First-principles data

* HfTi3N4 in Pm-3m: r2SCAN meta-GGA (remark: doubtful: it includes the strain energy of another functional's geometry) energy of mixing from HfN and TiN in the Fm-3m structure 17.64 meV/atom
* hafnium titanium nitride HfTiN$_2$ in P4/mmm: DFT-LDA (remark: doubtful: it includes the strain energy of another functional's geometry) energy of mixing from HfN and TiN in the Fm-3m structure 36.37 meV/atom